First-principles data

DFT (PBEsol) gives the (11-20) facet of MnFeNi (space group P3m1) (4.9 Å slab) (remark: doubtful) a surface formation energy of 3.23 J m⁻².

WC predicts that the (0001) surface of β-Ge3N4 (space group P63/m) (7.8 Å film) (remark: doubtful: it includes the strain energy of another functional's geometry) has a surface formation energy of 2.04 J m⁻².

DFT-LDA predicts that the (100) facet of TiMoC (space group I-4m2) (6.3 Å slab) (remark: doubtful: it includes the strain energy of another functional's geometry) has a surface formation energy of 2.58 J m⁻².

MEAM (force field) gives the (110) surface of MnCo3 (space group P4/mmm) (7.9 Å film) a surface formation energy of 1.75 J m⁻².

SevenNet-0 (machine-learned potential) predicts that the (001) surface of Ag2CO3 (space group P21/m) (14.8 Å film) has a surface formation energy of 0.28 J m⁻².

DFT (PBEsol) gives the (111) facet of Cs2SeBr6 (space group Fm-3m) (6.2 Å slab) a surface formation energy of 0.07 J m⁻².

PET-OMat-S (machine-learned potential) gives the (110) facet of ZnSe (12.0 Å slab) a surface formation energy of 0.31 J m⁻². Experiment gives the (110) surface of ZnSe (F-43m) a surface energy of 0.6 J/m² ((110) face, fracture energy, fracture experiments).

DFT (PBE) gives the (100) facet of AlPb (space group C2/m) (21.1 Å slab) (remark: doubtful: it includes the strain energy of another functional's geometry) a surface formation energy of 0.37 J m⁻².

LAK gives the (010) surface of In2Ga3P2As3 (space group Imm2) (4.1 Å film) (remark: doubtful: it includes the strain energy of another functional's geometry) a surface formation energy of 0.54 J m⁻².

DFT (PBE) predicts that the (001) facet of TiN (6.3 Å slab) (remark: doubtful: it includes the strain energy of another functional's geometry) has a surface formation energy of 1.28 J m⁻².

DFT (PBE) gives the (11-20) facet of TiNbN2 (space group P-6m2) (5.9 Å slab) a surface formation energy of 2.49 J m⁻².

MACE-MPA-0 (machine-learned potential) gives the (11-20) facet of SiC (space group R-3m) (10.8 Å slab) a surface formation energy of 1.85 J m⁻². Experimentally, SiC (phase not stated) has a mean surface energy of 2.8 J/m² (ceramic).

PET-OMAD-S (machine-learned potential) predicts that the (11-20) facet of Li4Ag2PbBi (space group R3m) (7.1 Å slab) has a surface formation energy of 0.52 J m⁻².

vdW-DF-C09 predicts that the (100) facet of LaCoSi (space group P4/nmm) (4.1 Å slab) (remark: doubtful: it includes the strain energy of another functional's geometry) has a surface formation energy of 1.60 J m⁻².

SCAN predicts that the (11-20) facet of Cs6O2ICl (space group P-6m2) (8.1 Å slab) (remark: doubtful: it includes the strain energy of another functional's geometry) has a surface formation energy of 0.09 J m⁻².

LDA (VWN) gives the (0001) facet of alpha-Ti (space group P63/mmc) (20.9 Å slab) (remark: doubtful: it includes the strain energy of another functional's geometry) a surface formation energy of 2.17 J m⁻². Measurements on Ti (P63/mmc) find a mean surface energy of 1.7 J/m².

r2SCAN meta-GGA predicts that the (101) facet of NiIn2 (space group I4/mcm) (10.3 Å slab) (remark: doubtful: it includes the strain energy of another functional's geometry) has a surface formation energy of 0.74 J m⁻².

DFT-LDA gives the (11-20) facet of GaAlP2 (space group P3m1) (5.7 Å slab) a surface formation energy of 1.01 J m⁻².

PET-OMat-S (machine-learned potential) predicts that the (100) surface of HfGeO4 (space group Cmmm) (13.1 Å film) has a surface formation energy of 0.80 J m⁻².

PET-OMat-S (machine-learned potential) gives the (110) facet of TiWAgCu2 (space group I4mm) (5.7 Å slab) a surface formation energy of 1.76 J m⁻².

DFT (PBEsol) gives the (10-10) facet of C14 SrMg2 (space group P63/mmc) (5.6 Å slab) a surface formation energy of 0.59 J m⁻².

revPBE gives the (001) facet of η-AuSn4 (space group Ccce) (13.3 Å slab) (remark: doubtful: it includes the strain energy of another functional's geometry) a surface formation energy of 0.34 J m⁻².

PET-MAD-S 1.6 (machine-learned potential) predicts that the (010) facet of YTlBr4 (space group Cmmm) (10.5 Å slab) has a surface formation energy of 0.04 J m⁻².

DFT (PBEsol) predicts that the (0001) surface of Ce2O3 (space group P-3m1) (5.9 Å film) has a surface formation energy of 0.81 J m⁻².